Co6PtNi2 [P-3m1] by GGA-PBEsol => E_f 0.05 eV per atom
In2B2PAs3 [Cm] by RPA@r2SCAN => E_f 0.10 eV per atom